Calculated properties

formula & symmetry & case & method & remark & net moment [μB/atom] \\
\hline
heterogenite-3R (HCoO2) & - & (11-20) surface, 11.4 Å film & hybrid DFT (HSE06) & - & 0.25 \\
Fe5Ni6Ge & - & (001) film, about 10 Å thick (on the ordered crystal's own axes) & GAM & - & 1.48 \\
KOsOBr4 & C2/m & - & r2SCAN+rVV10 & - & 0.14 \\
iron disilicide (FeSi2) & - & (110)-oriented slab, about 8 Å thick, with Mn for the outermost Fe & DFT (r2SCAN) & - & 0.72 \\
Pu2Ni2In & P4/mbm & (100) surface, 10.6 Å film & DFT-PBEsol & not the ground state; doubtful & 2.10 \\
(100) Mn3Ga2Al surface & Cmmm & 7.6 Å film & DFT-PBEsol & - & 1.25 \\
(110) Y2V2O7 surface & C2/m & 5.3 Å film & DFT (r2SCAN) & - & 0.18 \\
ScTiAg4 & P4/mmm & (101) surface, 12.8 Å film & DFT (r2SCAN) & - & 0.24 \\
CoAg2Ni6Cu6 & Fmm2 & - & DFT (r2SCAN) & - & 0.39 \\
(010) Ni5Si surface & Pmmn & 10.9 Å film & DFT (r2SCAN) & - & 0.35 \\
(110) L21 NbCo2Ga surface & - & 4.2 Å film & DFT-PBEsol & - & 0.00 \\
(111) Cu3Au-type Mn3Sb surface & - & 6.5 Å film & rev-vdW-DF2 & - & 2.26 \\
Co4ZnSi3 & R3 & - & TM & - & 0.26 \\
(010) MnSbS2Cl surface & Pnma & 3.8 Å film & sX-LDA & not the ground state & 1.00 \\
LaBiFe2O6 & R32 & - & SCAN & - & 0.99 \\
(001) NdSF surface & P4/nmm & 6.8 Å film & hybrid DFT (HSE06) & - & 1.00 \\